Compound & Case & Theory & Remark & Thermochemical threshold energy at 0 K [eV] \\
\hline
the gas-phase dissociative ionization e⁻ + PGMEA → CH3OCH2CHCH3 + OAc⁺ (rearranged) + 2 e⁻ & parent molecule: 1-methoxy-2-propyl acetate & B2GP-PLYP-D3(BJ)//ωB97X-D3(BJ) & this method's mean absolute error is over its lab check's limit & 11.36 \\
the gas-phase ion-pair formation e⁻ + Ga(NCO) → Ga⁺ + NCO⁻ + e⁻ & - & ωB97M-V//ωB97X-D3(BJ) & not checked against measurements & 7.03 \\
the gas-phase dissociative electron attachment e⁻ + MoMeF → MoF + CH3⁻ & - & CCSD(T)//ωB97X-D3(BJ) & not checked against measurements & 2.37 \\
gas-phase dissociative ionization e⁻ + BH2(NHtBu) → BH2 + NHtBu⁺ (rearranged) + 2 e⁻ & - & r2SCAN-D4//ωB97X-D3(BJ) & not checked against measurements & 10.58 \\